Computed values

Crystal	Space group	Functional	Result
BSe2Ta2	#166	r²SCAN+rVV10	maximum plasma frequency over all directions 4.75 eV; in-plane averaged ωp 4.75 eV
TiNbRhH2	P4/nmm	r²SCAN	volume 10.5 Å³/atom